First-principles data

Compound & Space group & System & Method & Remark & Segregation energy per P atom from the bulk to the relaxed fracture surface (negative for an embrittler) [eV] & Relative change in relaxed work of separation with respect to the pure crystal [%] \\
\hline
Co & P6$_{3}$/mmc & cleavage along a (0001) plane doped with P at Co sites, phosphorus sheet concentration 4.78/nm², equivalent to 1 in every 4 primitive planar cells, neutral supercell, split at an interlayer distance of 1.98 Å & r²SCAN+rVV10 on rescaled PBEsol geometries & the same calculation in PBEsol missed its lab check & -1.09 & -16.4 \\